crystal & system & theory & remark & lower bound of the common logarithm of the Cl-terminated Si to SiO$_{2}$ uptake-rate ratio at T = 400 °C & lower bound of the common logarithm of the Cl-terminated Si to SiO$_{2}$ uptake-rate ratio at T = 500 °C & lower bound of the common logarithm of the Cl-terminated Si to SiO$_{2}$ uptake-rate ratio at T = 600 °C & upper-bound log10 relative uptake rate on Cl-passivated Si with respect to SiO$_{2}$ at 400 °C & upper-bound log10 relative uptake rate on Cl-passivated Si with respect to SiO$_{2}$ at 500 °C & upper-bound log10 relative uptake rate on Cl-passivated Si with respect to SiO$_{2}$ at 600 °C \\
\hline
Si(100)-(2×1) surface with two Cl per dimer (one on each atom) versus an amorphous SiO$_{2}$ surface with 4.1 OH sites per nm² & initial uptake of SiH4 with no inhibitor, gas-phase precursor at a pressure of 10 Pa & transition-state theory on rev-vdW-DF2//r²SCAN+rVV10 (no better than guessing on published processes) & this method missed its lab check on sticking probabilities; first steps on ideal surfaces, not a film's selectivity; one patch of a glass that a learned potential made; the limits are for a further step that takes 1 s or no time; the slab has a lower form; this approach missed its lab check on selectivity & -9.7 & -10.2 & -10.5 & -1.8 & -1.4 & -1.1 \\